Task: estimate the r2SCAN result for CuLu2CsS4 (space group Cmcm).
Answer: 5p-projected electron count per Cs site in the occupied bands 6.0, barycentre of the filled part of the Cs 5p band referenced to the valence band edge E_v -8.18 eV, 5d-projected electron count per Lu site in the occupied bands 1.9, 4f-projected electron count per Lu site in the occupied bands 14, barycentre of the filled part of the Lu 4f band referenced to the valence band edge E_v -5.00 eV and 3d-projected electron count per Cu site in the occupied bands 9.7

Task: estimate the r2SCAN result for Sc8SiAs3Te4 (space group R-3m).
Answer: 3d-projected electron count per Sc site in the occupied bands 1.8, mean energy of the filled scandium 3d states measured from the Fermi level -2.83 eV, 3p-projected electron count per Si site in the occupied bands 3.4, mean energy of the filled silicon 3p states measured from the Fermi level -2.22 eV, 4s-projected electron count per As site in the occupied bands 1.6 and mean energy of the filled arsenic 4s states measured from the Fermi level -11.47 eV

Q: What does r2SCAN+rVV10 give for CsPr2Ag3Te5 (space group Cmcm)?
A: The 5p-projected electron count per Cs site in the occupied bands is 6.0, the barycentre of the filled part of the Cs 5p band referenced to the valence band edge E_v is -8.60 eV, the 4d-projected electron count per Ag site in the occupied bands is 9.9, the barycentre of the filled part of the Ag 4d band referenced to the valence band edge E_v is -4.24 eV, the 5d-projected electron count per Pr site in the occupied bands is 2.0 and the 5s-projected electron count per Te site in the occupied bands is 1.8.

Task: estimate the r2SCAN result for Al3RhMg3Ge2 (space group P-62m).
Answer: 4p-projected electron count per Ge site in the occupied bands 3.7 and mean energy of the filled germanium 4p states measured from the Fermi level -2.89 eV

Task: estimate the r2SCAN+U result for Ca3CeV4O12 (space group Pm).
Answer: 2p-projected electron count per O site in the occupied bands 5.0 and mean energy of the filled oxygen 2p states measured from the Fermi level -4.54 eV

Task: estimate the r2SCAN result for Ti6C2ON3 (space group C2/m).
Answer: 2p-projected electron count per N site in the occupied bands 4.2 and mean energy of the filled nitrogen 2p states measured from the Fermi level -5.34 eV

Task: estimate the r2SCAN result for RbRhSe2O8 (space group R-3).
Answer: 2p-projected electron count per O site in the occupied bands 4.8 and barycentre of the filled part of the O 2p band referenced to the valence band edge E_v -3.73 eV

Task: estimate the r2SCAN result for Nb2V3Ga (space group R-3m).
Answer: 4d-projected electron count per Nb site in the occupied bands 4.3, mean energy of the filled niobium 4d states measured from the Fermi level -1.61 eV, 3d-projected electron count per V site in the occupied bands 4.0, mean energy of the filled vanadium 3d states measured from the Fermi level -1.41 eV, 4s-projected electron count per Ga site in the occupied bands 1.1 and mean energy of the filled gallium 4s states measured from the Fermi level -7.27 eV